Calculated properties

Compound	Symmetry	Case	Functional	Remark	Total magnetic moment per cell [μB]	Maximum local spin moment [μB]
Cs₃PdH₅	P4/mbm, tetragonal	V_Cs× (10-fold site), 36-atom cell	DFT (LDA)	doubtful: the moment doesn't fit the electron count, so bands are partly filled on this k-mesh	0.853	0.084
orthorhombic perovskite CaTiO₃	-	Sc_Ca, 1 in 8	DFT-r2SCAN	doubtful: the moment doesn't fit the electron count, so bands are partly filled on this k-mesh	0.689	0.082
LiCa₂ReO₆	C2/m, monoclinic	V_Li×, 40-atom cell	PBE0-1/3	-	1	0.134
Li₂MnTeO₆	C2, monoclinic	Te_Li× (6-fold site), 30-atom cell	r²SCAN+rVV10	-	12	3.379